First-principles data

## MgCd₄O₅ (001) (I4/m), 6.9 Å thick layer
r2SCAN meta-GGA results
calculated bandgap: 0.83 eV

## AgRh₅Se₈ (F4̄3m), Te dopant on a Se site (Te_Se) (next to 4 Rh), x_Te = 12.5%
LAK results
DOS within ~0.4 eV of E_F: 0.481 states/eV per atom

## AgCuZn₂ (100) (I4̄m2), 5.6 Å thick layer
r2SCAN+SOC results
DOS within ~0.2 eV of E_F: 0.287 states/eV per atom

## Zn₃SeTe₂ (101̄0) (P6₃mc), 10.9 Å thick layer
DFT (PBEsol) results
CBM depth below vacuum: 3.82 eV

## antimony selenide (P3̄m1)
r2SCAN meta-GGA results
calculated bandgap: 0.39 eV
observed: Sb2Se3 (orthorhombic, Pnma): band gap = 1.2 eV

## YZnSbO (P4/nmm), neutral vacancy on the Y sublattice (V_Y), 32-atom cell, chemical potentials of the pure elements
HSE06 hybrid DFT results
remark: doubtful: it includes the strain energy of another functional's geometry
E_form: 5.75 eV

## NdIrSi3 (I4mm), neutral Nd vacancy, 25-atom cell, from the pure elements
r2SCAN meta-GGA results
E_form: 4.69 eV

## SrCa₂Te₃ (010) (Immm), 6.4 Å thick layer
HSE06 hybrid DFT results
surface formation energy: 0.28 J/m²

## Sc₃Ir₃Ge₂Si (P31m), neutral vacancy on the Ge sublattice (V_Ge), 27-atom cell, chemical potentials of the pure elements
rMS-RPBEl results
remark: doubtful: it includes the strain energy of another functional's geometry
E_form: 3.28 eV

## LaIrPdAs₂ (P4/nmm), Zr dopant on a La site (Zr_La), site fraction 1/8
optB88-vdW results
DOS within ~0.4 eV of E_F: 0.437 states/eV per atom

## Ca₂Mg₅Y (100) (I4/mmm), 13.3 Å thick layer
r2SCAN meta-GGA results
vacuum work function: 3.33 eV

## La₂IrRh₃Ga₄ (P4̄m2), neutral N interstitial (Nᵢ), 30-atom cell, chemical potentials of the pure elements
PET-MAD-S 1.6 (machine-learned potential) results
E_form: 0.41 eV

## Sr₃CaGe₂O₈ (Amm2)
HSE06 hybrid DFT results
Sr–neighbour distance averaged over the 9 closest atoms: 2.633 Å

## Ru₂IrRhCo (C2/c)
mBEEF results
DOS within ~0.4 eV of E_F: 0.955 states/eV per atom
spin polarisation in the vicinity of the Fermi level: -4.13 %
highest spin moment of any atom: 1.626 μB

## Mn2AuS4 (Fd-3m), Bi substituting for Au, 1 in 4
PBEsol+DMFT results
highest long-lived on-site d-electron moment in the paramagnetic (PM) phase: 2.630 μB
largest instantaneous d-shell magnetic moment: 2.983 μB

## MgYSc₂Zn₄ (R3̄m)
HSE06 hybrid DFT results
DOS within ~0.4 eV of E_F: 0.515 states/eV per atom
shear modulus (VRH average): 34.89 GPa
aggregate Young's modulus Y (VRH): 89.02 GPa
C11: 122.8 GPa
C12: 33.45 GPa
C13: 43.52 GPa